First-principles data

* Y2Au3Zn4Ga (No. 115): r2SCAN reflectance at 450 nm 42 %, reflectance at 550 nm 56 %, reflectance at 633 nm 70 %, reflectance at 650 nm 71 %
* LaRhGeO (P4/nmm): r2SCAN bulk elastic modulus 94 GPa